Calculated properties

Calculations on defect complex V_O + 2 H near the heterointerface of a monoclinic HfO₂(001) film on amorphous SiO₂ (5.9 Å from interface 1, on the monoclinic HfO₂ side) with TASK (remark: one site in one model; a metastable level in HSE06; an unsure charge correction; its depth differs with its charge; the same calculation in HSE06 missed its lab check) yield a CTL (-3/-4) relative to the m-HfO₂ VBM of 5.22 eV.
With RPBE//rev-vdW-DF2, we obtain for the reaction HCOOH* → HCO* + OH* on Ru(0001) precovered with 3.1 Me-amd per nm² (1.59 nm² cell, Me-amd: N,N'-dimethylacetamidinate) (remark: an adsorbed state may be short-lived) a reverse barrier referenced to the products adsorbed separately of 0.86 eV.
With r2SCAN on r2SCAN+rVV10 geometries, we obtain for one triplet O2 molecule in amorphous GeS2 (remark: not checked against measurements; a learned potential made the glass; the search can miss sites where the gas takes an electron or reacts; in some cells one of the path's saddles is unconfirmed, so the barrier may be too low, or the top is approximate, as no saddle converged) an energy barrier for permeation from the gas phase to the highest saddle point on the most favourable path through the glass, median across 5 simulation cells of 0.51 eV and an activation energy for diffusion, from the most stable site to the top of the easiest path through the glass (median of 5 cells) of 0.51 eV.
Calculations on an O atom (of a hydroxyl; neighbours Zn at 2.01 Å (which has 5 O), Zn at 2.09 Å (6 O), Zn at 2.40 Å (6 O); H at 0.965 Å; 0.97 Å from the defect) at interstitial H (charge -1; as a hydroxyl; nearest metals Zn at 2.4 Å, Zn at 2.6 Å, Ga at 2.7 Å, In at 2.7 Å and In at 3.0 Å) in amorphous 3:2:1 indium-gallium-zinc oxide with HSE06 ΔSCF on r2SCAN geometries (remark: a learned potential made the glass; metals trap two of the electrons, and in HSE06 such forms are almost never as stable as charge +1; includes a lasting rearrangement of the glass; without the cell's charged background, about 0.2 eV higher per unit of positive charge) yield an O 1s chemical shift in binding energy, referenced to the average of all O sites in the defect-free film of 0.58 eV.
Calculations on the reaction In-O + HBr → In-Br + H-O of one molecule with one In-O bond in amorphous In2O3 (at one 2.07 Å bond picked for a low transition state and for a low product, with the attacked In bonded to 5 O, and the leaving O to 3 In at angles of 93° and 115° to the bond, before the molecule comes) with r2SCAN+rVV10 (remark: a learned potential made the glass) yield a Bader charge on In at the site of attack of 1.88 e and a net Bader charge on the departing O of -1.25 e.
Calculations on Mg on Hf's site in monoclinic HfO2 (P21/c) (charge +1, 1 unpaired electron, no free-carrier scattering, 1e20 defects/cm³, averaged over directions) with PBEsol (partly with r2SCAN force constants) + T-matrix and Boltzmann transport (remark: the same calculation in r2SCAN missed its lab check on dopants that give free carriers; the defect's scattering is probably a little low; leaves out scattering by the defect's spin or reorientation; the host's anharmonic force constants fit less well than usual; rough, as a distortion around the defect is nearly unstable) yield a lattice thermal conductivity reduction at 300 K of 39 % and an additional thermal resistivity at 300 K of 48 m K/kW.
With one-shot HSE06 on r2SCAN+rVV10 orbitals and geometries, we obtain for the 3-cation-layer free-standing (100) slab of α-PbO₂-structured SnO₂ (Pbcn) (clean slab, indexed to a 4.7 × 5.7 × 5.2 Å bulk cell) (remark: not checked against measurements; the k-mesh can miss a band edge) an ionisation energy (mean of both faces) of 9.13 eV, an electron affinity χ (two-surface average) of 6.23 eV and a calculated bandgap energy (counting any surface states) of 2.90 eV.
With r2SCAN, we obtain for N_O near the a-HfO₂/a-InGaZn₄O₇ interface (z = 2.8 Å into a-HfO₂ (z = 0 at interface 2), bonding neighbors: 3 Hf, 1 Zn) (remark: one site in one model; a metastable level in HSE06; includes a wider rearrangement of the stack; not converged with the cell's size; the same calculation in HSE06 missed its lab check) a +5/+4 trap level above the valence band edge of amorphous InGaZn₄O₇ of 1.09 eV and a +4/+3 trap level above the valence band edge of amorphous InGaZn₄O₇ of 1.08 eV.
Calculations on the reaction H2* → 2 H* on Ru/Si-terminated CsCl-type RuSi(110) precovered with 8.2 Cl per nm² (supercell area of 0.97 nm²) with harmonic transition-state theory on RPBE//rev-vdW-DF2 (remark: the layer has a lower arrangement that the search missed; the surface itself rearranges; the search may have missed a lower arrangement of the layer) yield a log10 γ (reaction probability per gas-phase collision with the surface, no blocking by the layer, 300 °C) of -9.3.
Calculations on the reaction O-H* + SiH(NMe2)3 → O-SiH(NMe2)2* + HNMe2 (first ligand exchange) on Ge(100)-(2×1):OH,H with one OH and one H per dimer and the OH groups aligned along one side of the row (1.28 nm² supercell) with RPBE//r2SCAN+rVV10 (remark: r2SCAN+rVV10 missed its lab check on barriers) yield an activation energy from the adsorbed state of 0.77 eV, an energy of the transition state above the separated reactants of 1.07 eV, an Ea,rev (from adsorbed products) of 0.98 eV and a ΔE‡_overall, largest rise from any state to a subsequent one, desorption step included of 1.07 eV.
Calculations on CH₃C(C)CH₂ adsorbed on Al-terminated D023-ZrAl₃(110) with RPBE//rev-vdW-DF2 (remark: the same calculation in rev-vdW-DF2 missed its lab check) yield a formation energy referenced to gas-phase CH₄ and H₂ of 5.06 eV.
Calculations on an isolated Zr adatom on the bare GaN(101̄0) surface with transition-state theory on rev-vdW-DF2 with r2SCAN+rVV10's prefactor (remark: the same calculation in r2SCAN+rVV10 missed its lab check on barriers; the adatom is metastable, as it's lower once it enters or rearranges the surface; assumes that the spin changes freely along the path) yield a jump rate per path in the next-easiest direction after the easiest at 25 °C of 1.7e-54 s⁻¹, a jump rate per path in the next-easiest direction after the easiest at 100 °C of 4.7e-41 s⁻¹, a jump rate per path in the next-easiest direction after the easiest at 250 °C of 9.8e-26 s⁻¹ and a jump rate per path in the next-easiest direction after the easiest at 400 °C of 3.1e-17 s⁻¹.
Calculations on a shorted capacitor of wurtzite Al₀.₆₇Sc₀.₃₃N (0001) on W(110) and under Al(111) (8 cation planes thick, ordered alloy with zigzag chains of the rarer cation, bcc W and fcc Al strained to fit the film, abrupt single-domain model, at the top electrode) with LDA on r2SCAN+rVV10 geometries (remark: the same calculation in r2SCAN+rVV10 missed its lab check; an electrode reconstructed; includes any change in the interface's bonding) yield a change in electron Schottky barrier height on polarization reversal (P away from minus toward the electrode) of -0.07 eV.
Calculations on the ligand transfer F* + SiCl3(CH3) → Cl* + SiFCl2(CH3), which hands Cl to a top Al atom (originally bonded to 5 F) on 5-coordinate surface site on α-AlF₃(011̄2) (1.92 nm² supercell) with rev-vdW-DF2//r2SCAN+rVV10 (remark: r2SCAN+rVV10 missed its lab check on barriers) yield an activation energy from the adsorbed state of 0.34 eV, a ΔETS (relative to the separated reactants) of -0.35 eV and a reverse activation barrier relative to the adsorbed products of 0.15 eV.
Calculations on an O atom (bonded to 3 In and 1 Ga at 1.93 to 2.27 Å) in a-InGaO (In:Ga = 3:1) (undefected host, quenched structure no. 8) with r2SCAN (remark: such values missed their lab check; a learned potential made the glass) yield a ¹⁷O QCC (C_Q) of 1.59 MHz and an electric-field-gradient (EFG) asymmetry η of 0.72.
Calculations on the reaction Mo((CH3)3CNH)((CH3)3CN)N* → Mo((CH3)3CN)N* + (CH3)3CNH* on Mo/N-terminated β-Mo2N(001) with harmonic transition-state theory on rev-vdW-DF2 (remark: this method missed its lab check on barriers) yield a log10 of the rate constant of the forward reaction in s⁻¹ at 200 °C of 2.1, a log10 of the rate constant of the forward reaction in s⁻¹ at 300 °C of 3.9 and a log10 of the rate constant of the forward reaction in s⁻¹ at 400 °C of 5.3.
Calculations on a Zn atom (bonded to 5 O; to 4 O without the defect; 3.03 Å from the defect) at interstitial H (charge -1; as a hydroxyl; nearest metals Zn at 2.4 Å, Zn at 2.4 Å, Zn at 2.7 Å, Zn at 2.7 Å and Zn at 3.0 Å) in a-InZnO (In:Zn = 1:5) with r2SCAN (remark: such values missed their lab check; a learned potential made the glass; it may ionize in a larger cell; metals trap two of the electrons, and in HSE06 such forms are almost never as stable as charge +1; includes a lasting rearrangement of the glass; the sign means little, as η is near 1) yield a ⁶⁷Zn NMR quadrupolar coupling parameter C_Q of -12.3 MHz and an electric-field-gradient (EFG) asymmetry η of 0.90.
With r2SCAN, we obtain for a silicon-for-aluminum substitution complexed with a silicon-for-aluminum substitution in α-aluminium oxide (charge-state-specific ground-state geometry) (remark: not checked against measurements) a lowest principal value of the force dipole tensor at defect charge q = -2, Fermi level at the top of the valence band (positive when it dilates the crystal) of 19.6 eV, an intermediate principal component of the defect elastic dipole in charge state -2, Fermi energy at the valence-band maximum, positive for a defect that expands the host of 42.1 eV and a P_max(q = -2, EF = E_VBM), largest eigenvalue of the elastic dipole tensor (positive = expansion) of 42.1 eV.
Calculations on the reaction Si(CH3)(N(C(CH3)(NCH(CH3)2))(CH(CH3)2))* → SiN(C(CH3)(NCH(CH3)2))(CH(CH3)2)* + CH3* on Co(0001) with RPBE//rev-vdW-DF2 (remark: not checked against measurements) yield a reaction energy E_rxn, non-interacting separate adsorbates of -0.07 eV.
Calculations on a boron-for-arsenic substitution in cubic aluminium arsenide (defect conc. 1E20/cm³, zero charge, 2 unpaired e⁻) with r2SCAN + T-matrix and Boltzmann transport (remark: this method missed its lab check; leaves out scattering by the defect's spin or reorientation; rough, as its electronic state depends on the k-points; sensitive to a small gap between the defect's levels) yield a phonon thermal conductivity at 300 K with the defect's mass mismatch but unchanged force constants of 58.2 W/m·K and a lattice thermal conductivity at 300 K with defect scattering from force-constant changes only of 22.4 W/m·K.
With PBEsol on r2SCAN+rVV10 geometries, we obtain for TiO₂:B (anatase, 3 B_Ti and 1 B_int in 16 formula units) (lowest in energy of the arrangements tried, cell shape and volume relaxed, space group P1, parent anatase cell axes with a ≤ b) (remark: not checked against measurements) a ⟨Z*aa⟩ of O of -2.74 e, an avg. O Born effective charge (BEC, bb component) of -2.52 e and a mean oxygen Born dynamical charge along c of -2.60 e.
With rev-vdW-DF2 on r2SCAN+rVV10 geometries, we obtain for one Cl atom on isolated single-layer graphene with a 6-atom vacancy of one ring (at its landing site) a net spin moment of 1 μ_B, a μ_anti,max (PAW sphere) of 0.50 μ_B and a maximum atomic magnetic moment, absolute value integrated over the PAW sphere of 0.51 μ_B.
Calculations on the reaction HI* → H* + I* on Rh(111) precovered with 1.9 (MeCp) per nm² (supercell area of 1.57 nm²) with harmonic transition-state theory on r2SCAN+rVV10//rev-vdW-DF2 (remark: the same calculation in rev-vdW-DF2 missed its lab check on clean surfaces' barriers; any barrier to entering the layer is left out; the saddle is mainly another motion than the bond's breaking; the slab's lower magnetic state isn't used) yield a log10 γ (reaction probability per gas-phase collision with the surface, no blocking by the layer, 300 °C) of 0.0.
Calculations on an H atom (neighbours Zn at 1.68 Å (which has 3 O), In at 1.98 Å (6 O); nearest O at 2.41 and 2.74 Å) at an O vacancy with one H 4.1 Å away (charge 0; as H on metal; the missing O was bonded to 2 In, 1 Ga and 1 Zn; the metals nearest to the vacant site are In at 1.9 Å, In at 2.1 Å, Zn at 2.2 Å, Ga at 3.3 Å and Ga at 3.4 Å) in a-InGaZnO₄ with r2SCAN (remark: not checked against measurements; a learned potential made the glass; it may ionize in a larger cell; this form is never the stable one in HSE06) yield an A_iso(¹H) of 15 MHz, a principal hyperfine parameter Aii of ¹H (smallest in magnitude) of 14.4 MHz, a principal hyperfine parameter Aii of ¹H (second largest in magnitude) of 14.4 MHz and a ¹H A-tensor principal value (largest by absolute value) of 16.1 MHz.
Calculations on the reaction O-H* + O-Mn(EtCp)* → (O)2Mn* + EtCpH (later ligand exchange; following O-H* + Mn(EtCp)2 → O-Mn(EtCp)* + EtCpH; the grafted Mn is bonded to one O and one OH of the surface) on amorphous SiO2 with 4.1 OH per nm² (1.45 nm² cell) with transition-state theory on RPBE//r2SCAN+rVV10 (remark: r2SCAN+rVV10 missed its lab check on barriers; one patch of a glass that a learned potential made; the products lie above the transition state; the reference surface isn't in its lowest form) yield a common logarithm of the rate constant in s⁻¹ for going from the path's initial state over the barrier at 100 °C of 6.1, a common logarithm of the rate constant in s⁻¹ for going from the path's initial state over the barrier at 200 °C of 7.4, a common logarithm of the rate constant in s⁻¹ for going from the path's initial state over the barrier at 300 °C of 8.2 and a common logarithm of the rate constant in s⁻¹ for going from the path's initial state over the barrier at 400 °C of 8.8.
With LDA, we obtain for MoSSe bilayer sliding from AbA BcB to AbA CaC stacking, lower layer Se-Mo-S and upper layer S-Mo-Se from the bottom (vertical pressure Pz = 1 GPa, site labels in bottom-up order, uppercase anions) (remark: not checked against measurements) a monolayer C11^2D of 135.2 N/m and a monolayer C12^2D of 29.4 N/m.
Calculations on gaseous Zr(MeCp)2Me (name: methylbis(methylcyclopentadienyl)zirconium) with G0W0@ωB97X-D3(BJ)//ωB97X-D3(BJ) (remark: not checked against measurements) yield a binding energy of occupied level 7 counted down from the HOMO, degenerate levels counted once of 12.7 eV, a binding energy of occupied level 8 counted down from the HOMO, degenerate levels counted once of 13.2 eV, a binding energy of occupied level 9 counted down from the HOMO, degenerate levels counted once of 13.3 eV, a binding energy of occupied level 10 counted down from the HOMO, degenerate levels counted once of 13.6 eV, a binding energy of occupied level 11 counted down from the HOMO, degenerate levels counted once of 14.5 eV and a binding energy of occupied level 12 counted down from the HOMO, degenerate levels counted once of 14.5 eV.
Calculations on an added Ag atom in Ni₂Si (dinickel silicide) (Pnma) (occupying a Ni site after displacing its Ni atom) with r2SCAN yield an Ag Bader charge of -0.07 e, an atomic magnetic moment of silver of 0 μ_B, a defect relaxation volume of 25.4 Å³, a nearest Ag–Si separation of 2.49 angstrom and a nearest Ag–Ni separation of 2.64 angstrom.
Calculations on the reaction Hf(N(CH3)2)Cp(NH)* → Hf(HN(CH3)2)CpN* on Hf/N-terminated HfN(100) with harmonic transition-state theory on optB88-vdW//rev-vdW-DF2 (remark: the same calculation in rev-vdW-DF2 missed its lab check on barriers) yield a log10 of the rate constant of the forward reaction in s⁻¹ at 200 °C of -15.4, a log10 of the rate constant of the forward reaction in s⁻¹ at 300 °C of -10.3, a log10 of the rate constant of the forward reaction in s⁻¹ at 400 °C of -6.7 and a log10 of the reverse rate coefficient in s⁻¹ at 300 °C of 8.2.
With HSE06 on r2SCAN geometries, we obtain for an In atom (bonded to 6 O at 2.12 to 2.28 Å) in a-InGaO (In:Ga = 1:1) (undefected host, quenched structure no. 6) (remark: such values missed their lab check, which had only other elements; a learned potential made the glass) a ¹¹⁵In C_Q of -162 MHz.
With DD-PBE0 on HSE06 geometries, we obtain for C on N's site next to a vacancy of B in BN (F-43m) (charge 0, spin 1, about C3v symmetry, nucleus: C with 3 B at 1.56 Å, part of the defect, 2.78 Å from the atom with the most spin) an isotropic ¹³C hyperfine coupling constant of -1.60 MHz, an anisotropic ¹³C HFC A_aniso (A∥ = A_iso + 2A_aniso) of -4.10 MHz and a ∫(ρ↑ − ρ↓) dV over the atom's Voronoi cell of -0.081 electrons.
Calculations on an N atom (bonded to 4 Ga at 1.87 to 1.98 Å; 2.0 Å from the defect's centre; 1.6 Å into the GaN from the interface at the Ga face (0001) of GaN) at a Ga dangling bond (backed by three N) (charge 0; spin moment 1 μB; 0.7 Å into the GaN from the interface at the Ga face (0001) of GaN) in a stack of GaN/SiO₂ heterostructure formed on the polar surfaces of GaN with PBEsol ΔSCF on HSE06 geometries (remark: atoms' shifts narrowly missed their lab check; one small model of the interface; the mean of any spin-split line) yield a defect-induced shift in the N 1s binding energy of the same atom of -0.04 eV.